Computed values

## Na4Pm3YS8 (space group R-3m)
r²SCAN results
VB1–VB2 splitting: 0.00 eV

## monoclinic niobium oxynitride (space group No. 12)
r²SCAN results
VB1–VB2 splitting: 0.29 eV

## monoclinic sodium orthoborate (space group No. 14)
r²SCAN results
VB1–VB2 splitting: 0.00 eV

## YBiSe3 (space group P21/m)
r2SCAN+rVV10 results
VB1–VB2 splitting: 0.24 eV

## AgSc5Se8 (space group F-43m)
r2SCAN+rVV10 results
VB1–VB2 splitting: 0.00 eV

## triclinic C14H14F3NO3 (space group No. 2)
r2SCAN+rVV10 results
VB1–VB2 splitting: 0.13 eV

## K3Li(SeO3)2 (space group P-3m1)
r²SCAN results
VB1–VB2 splitting: 0.13 eV

## CaTe2O5 (space group P21/c)
r²SCAN results
VB1–VB2 splitting: 0.00 eV